[transition-state theory on HSE06-D3(BJ)//r2SCAN+rVV10] amorphous SiO2 surface bearing 4.1 OH groups per nm², reaction Ru(tmm)(CO)3 → Ru(tmm)(CO)2* + CO (Ru(tmm)(CO)3 = tricarbonyl(trimethylenemethane)ruthenium) at a full inhibitor layer of butyl(dimethylamino)dimethylsilane (bound by SiMe2(nBu)(NMe2) + H* → SiC6H15* + C2H7N; 2.1 per nm²), less one molecule per cell,, 1.45 nm² periodic slab, gas held at 10 Pa (remark: not checked against measurements; one patch of a glass that a learned potential made; the slab has a lower form; with estimated vibrations): log10 of net reaction events per site per second at 150 °C, disregarding competing reactions = -16.0, log10 of net reaction events per site per second at 250 °C, disregarding competing reactions = -13.2, log10 of net reaction events per site per second at 350 °C, disregarding competing reactions = -11.4